Computed values

Task: estimate the vdW-DF2 result for rhombohedral ordered In₀.₆₂₅Ga₀.₃₇₅As in R3, No. 146.
Answer: calculated E_LUMO − E_HOMO 0.042 eV